DFT results

r²SCAN run on P-4m2 phase of GaAlAs2 with cadmium substituted for 6.25% of its gallium atoms (6.8×10²⁰ dopants per cm³), ordered alloy, periodically repeated neutral dopants, lattice constants fixed at the undoped r2SCAN values (remark: not checked against measurements) finished: average linear lattice expansion if the cell were free to relax = 0.209 %, c-axis lattice strain upon cell relaxation = 0.249 %, fractional change in lattice spacing normal to c if the supercell were relaxed = 0.189 %, dopant lattice expansion coefficient β = (Δa/a)/N = 3.06 Å3, calculated lattice-strain contribution to the doping-induced band gap change = -0.021 eV
r²SCAN run on BP (F-43m) with Se on 3.12% of the P sites (1.3×10²¹ cm⁻³), periodic array of neutral dopants, at the undoped r2SCAN lattice (remark: not checked against measurements) finished: average linear lattice expansion if the cell were free to relax = 0.182 %, dopant lattice expansion coefficient β = (Δa/a)/N = 1.36 Å3, calculated lattice-strain contribution to the doping-induced band gap change = 0.008 eV
r²SCAN run on GaP (F-43m) at a substitutional O doping level of 3.9×10²⁰ cm⁻³ (P-site dopant fraction x = 1.56%), periodic neutral impurities, r2SCAN lattice of the undoped host (remark: not checked against measurements) finished: average linear lattice expansion if the cell were free to relax = -0.198 %, dopant lattice expansion coefficient β = (Δa/a)/N = -5.13 Å3, calculated lattice-strain contribution to the doping-induced band gap change = -0.010 eV
r²SCAN run on 3C-SiC (F-43m) containing 1.5×10²¹ cm⁻³ of substitutional Tl_Si (3.12% of the Si sublattice), periodic neutral impurities, r2SCAN lattice of the undoped host (remark: not checked against measurements) finished: average linear lattice expansion if the cell were free to relax = 0.616 %, dopant lattice expansion coefficient β = (Δa/a)/N = 4.07 Å3, calculated lattice-strain contribution to the doping-induced band gap change = 0.012 eV
r²SCAN run on BP (F-43m) at a substitutional Te doping level of 6.7×10²⁰ cm⁻³ (P-site dopant fraction x = 1.56%), periodic neutral impurities, r2SCAN lattice of the undoped host (remark: not checked against measurements) finished: average linear lattice expansion if the cell were free to relax = 0.239 %, dopant lattice expansion coefficient β = (Δa/a)/N = 3.57 Å3, calculated lattice-strain contribution to the doping-induced band gap change = 0.010 eV
r²SCAN run on BAs (F-43m) with Te on 6.25% of the As sites (2.3×10²¹ cm⁻³), periodic array of neutral dopants, at the undoped r2SCAN lattice (remark: not checked against measurements) finished: average linear lattice expansion if the cell were free to relax = 0.645 %, dopant lattice expansion coefficient β = (Δa/a)/N = 2.82 Å3, calculated lattice-strain contribution to the doping-induced band gap change = 0.020 eV
r²SCAN run on AlSb:Zn (F-43m, [Zn] = 1.1×10²¹ cm⁻³, 6.25% of the Al sublattice), neutral dopants in a periodic supercell, undoped r2SCAN+rVV10 lattice parameters (remark: not checked against measurements) finished: average linear lattice expansion if the cell were free to relax = -0.125 %, dopant lattice expansion coefficient β = (Δa/a)/N = -1.17 Å3, calculated lattice-strain contribution to the doping-induced band gap change = -0.005 eV
r²SCAN run on AlP (F-43m) at a substitutional Zn doping level of 7.6×10²⁰ cm⁻³ (Al-site dopant fraction x = 3.12%), periodic neutral impurities, r2SCAN lattice of the undoped host (remark: not checked against measurements) finished: average linear lattice expansion if the cell were free to relax = -0.014 %, dopant lattice expansion coefficient β = (Δa/a)/N = -0.19 Å3, calculated lattice-strain contribution to the doping-induced band gap change = -0.001 eV
r²SCAN run on substitutionally Zr-doped MgZnO2 (Pmc21, 6.25% of Zn sites, 1.3×10²¹ cm⁻³), ordered alloy, periodically repeated neutral dopants, lattice constants fixed at the undoped r2SCAN values (remark: not checked against measurements) finished: average linear lattice expansion if the cell were free to relax = 0.696 %, strain along the a lattice vector with the cell unconstrained = 0.197 %, free-cell lattice strain along b = 0.205 %, c-axis lattice strain upon cell relaxation = 1.686 %, dopant lattice expansion coefficient β = (Δa/a)/N = 5.26 Å3, calculated lattice-strain contribution to the doping-induced band gap change = -0.085 eV
r²SCAN run on CdTe (F-43m) at a substitutional Cu doping level of 4.5×10²⁰ cm⁻³ (Cd-site dopant fraction x = 3.12%), neutral dopants in a periodic supercell, undoped r2SCAN+rVV10 lattice parameters (remark: not checked against measurements) finished: average linear lattice expansion if the cell were free to relax = -0.364 %, dopant lattice expansion coefficient β = (Δa/a)/N = -8.07 Å3, calculated lattice-strain contribution to the doping-induced band gap change = 0.035 eV
r²SCAN run on rutile-phase GeO2 (space group P42/mnm) with 2.08% of the Ge atoms replaced by Nb (7.5×10²⁰ cm⁻³), periodic neutral impurities, r2SCAN lattice of the undoped host (remark: not checked against measurements) finished: average linear lattice expansion if the cell were free to relax = 0.206 %, c-axis lattice strain upon cell relaxation = 0.337 %, fractional change in lattice spacing normal to c if the supercell were relaxed = 0.141 %, dopant lattice expansion coefficient β = (Δa/a)/N = 2.77 Å3, calculated lattice-strain contribution to the doping-induced band gap change = -0.095 eV
r²SCAN run on germanium-doped c-BN (F-43m) (Ge on 1.56% of N sites, 1.3×10²¹ Ge atoms per cm³), periodic impurity array (q = 0), undoped r2SCAN latt. params., site sym. 3m (remark: not checked against measurements; another form is close in energy, and other methods may prefer it) finished: average linear lattice expansion if the cell were free to relax = 0.611 %, dopant lattice expansion coefficient β = (Δa/a)/N = 4.60 Å3, calculated lattice-strain contribution to the doping-induced band gap change = -0.024 eV